Crystal & Symmetry & System & Theory & Remark & Result \\
\hline
Sn2SiGe3 & No. 119 & - & optPBE-vdW & - & mean density of states in a window of roughly ±0.4 eV centred on EF 0.060 states/eV per atom \\
Hf3Zr3ZnBi2 & P31m & neutral Zn-on-Zr antisite, 27-atom cell & r²SCAN & - & mean outward NN displacement Δr around the defect -0.008 Å; maximum host-atom displacement 0.166 Å \\
ULiN2(001) surface & No. 141 & 5.5 Å thick film & r²SCAN & - & magnetization M 0.2 μB per atom \\
ordered Sc2CS0.5Se0.5(11-20) surface & No. 187 & 6.9 Å thick film & LDA & - & E_vac − E_CBM 3.6 eV \\
Zn2CuTa(110) surface & No. 123 & 5.9 Å thick film & MACE-MPA-0 (machine-learned potential) & - & surface formation energy 1.6 J/m2 \\
ordered Sn0.25Ge1.75Te & No. 8 & - & SCAN+rVV10 & - & ΔHf 0.0 eV/atom \\
ordered Si0.5Ge0.5N2 & No. 14 & - & r²SCAN & - & mixing enthalpy with respect to Pa-3 SiN2 and Pa-3 GeN2 16.13 meV/atom \\
Rh6Ca2B(111) surface & No. 225 & 14.0 Å thick film & r²SCAN+rVV10 & - & WF 4.0 eV \\
Pt3Ti5 & No. 115 & - & BEEF-vdW & - & mean density of states in a window of roughly ±0.4 eV centred on EF 0.941 states/eV per atom \\
NbSi & P213 & Ta substituting for Nb, 1 in 16 & PBEsol & - & ΔE_sub 0.0 eV \\
Al4SeS5 & Cm & - & PET-OMat-S+D3(BJ) (machine-learned potential) & - & B0 43 GPa \\
ZnCoMn2(110) surface & No. 99 & 4.0 Å thick film & v2-sregTM & - & magnetization M 2.1 μB per atom \\
NiPtCo2 & No. 123 & neutral Co-on-Ni antisite (Co_Ni), 32 atoms per supercell & PBEsol & - & mean outward NN displacement Δr around the defect -0.005 Å; maximum host-atom displacement 0.009 Å \\
Pd5Se(010) surface & No. 12 & 6.5 Å thick film & PBEsol & - & mean density of states in a window of roughly ±0.2 eV centred on EF 0.891 states/eV per atom \\
Al6Rh2CoRu3 & No. 65 & Ni-on-Co substitution (Ni_Co), substitution level 1/4 & r²SCAN & - & ΔE_sub -0.5 eV \\
YLaBC2(100) surface & No. 107 & 7.5 Å thick film & BEEF-vdW & doubtful: the cells may differ in a second way, such as a distortion that only some of them made, so their differences needn't come from the stated change & WF 3.8 eV \\